DFT-PBEsol predicts that tetragonal Ta₈AlGaGe₂ (P422, no. 89) (ε_biax = +1.2% in the (001) plane) has a frequency of the lowest Γ-point optical mode (negative values denote imaginary frequencies) of 89.77 cm-1. DFT-PBEsol predicts that rhombohedral Sc₂InAl₂N₅ (R-3m, no. 166) (at 12 GPa) has a frequency of the lowest Γ-point optical mode (negative values denote imaginary frequencies) of 109.5 cm-1, a lattice thermal conductivity at 300 K, averaged over x, y and z of 19.95 W/(m·K), a κ_lat ⊥ c at 300 K of 23.32 W/(m·K), a lattice thermal conductivity κ_L along c at 300 K of 13.22 W/(m·K) and a direction-averaged lattice contribution to the thermal conductivity at 300 K with every element isotopically pure of 19.97 W/(m·K). PET-OMat-S (machine-learned potential) predicts that rhombohedral AlZn₃ (R-3m, no. 166) has a frequency of the lowest Γ-point optical mode (negative values denote imaginary frequencies) of 89.96 cm-1. SevenNet-l3i5 (machine-learned potential) predicts that orthorhombic CuAuSn₈ (C222, no. 21) has a frequency of the lowest Γ-point optical mode (negative values denote imaginary frequencies) of 28.53 cm-1. r²SCAN+D3(BJ) gives rhombohedral SrMg₂Sb₂O₈ (R-3, no. 148) a frequency of the lowest Γ-point optical mode (negative values denote imaginary frequencies) of -66.27 cm-1, a relative permittivity ε_r (electronic contribution, averaged over directions) of 3.455, a long-wavelength refractive index n_∞ averaged over polarisation directions of 1.859 and a birefringence Δn (n_e − n_o) of -0.018. DFT-r2SCAN gives tetragonal Au₂Zn (I4/mmm, no. 139) a frequency of the lowest Γ-point optical mode (negative values denote imaginary frequencies) of 60.33 cm-1. DFT-PBEsol predicts that tetragonal RuAsO₄ (I4₁md, no. 109) has a frequency of the lowest Γ-point optical mode (negative values denote imaginary frequencies) of 129.8 cm-1. r²SCAN+D3(BJ) gives monoclinic ZnNS₃ (C2/m, no. 12) a frequency of the lowest Γ-point optical mode (negative values denote imaginary frequencies) of -61.40 cm-1.